silanol-terminated SiO2(101) in the α-cristobalite structure, αOH = 4.9 OH/nm² (single silanols only), reaction O-TaCl4* + H2O → O-TaCl3(OH)* + HCl (co-reactant's ligand exchange; following O-H* + TaCl5 → O-TaCl4* + HCl; the grafted Ta is bonded to one O and one OH of the surface), 1.63 nm² cell by r²SCAN+rVV10 => R(Ta-O) in the transition-state geometry, new bond 1.90 Å, R(H-O) in the transition-state geometry, new bond 0.98 Å, R(H-Cl) in the transition-state geometry, new bond 1.34 Å, TS bond length of the shorter of the two O–H bonds that are cleaved 1.59 Å, transition-state interatomic distance of the O–H bond broken in the reaction, larger of two values 1.68 Å, R(Ta-Cl) in the transition-state geometry, bond broken 3.73 Å